First-principles data

At the r²SCAN level, Ca2LaGa3 (Cmmm, #65) shows a mean Bader basin volume (Ca) of 14.8 Å³, a mean Bader basin volume (La) of 25.2 Å³ and a mean Bader basin volume (Ga) of 32.2 Å³.
At the r²SCAN level, Sc3Mg3PdGe2 (P-62m, #189) shows a field gradient Vzz (Ge) of -2.57 ×10²¹ V/m², a field gradient's asymmetry (Ge) of 0.00, a quadrupole coupling size (Ge) of 12.2 MHz and a highest NQR line (Ge) of 2.03 MHz.
At the r²SCAN level, Sc4RuZn3 (P4/mmm, #123) shows a states at the Fermi level of 0.61 per eV per atom.
At the r²SCAN level, MnCo5Ga2 (I4/mmm, #139) shows an absorption of a small sphere in water (400 to 700 nm) of 17 μm²/μm³ and an absorption of a small sphere in water (700 to 1350 nm) of 4.8 μm²/μm³.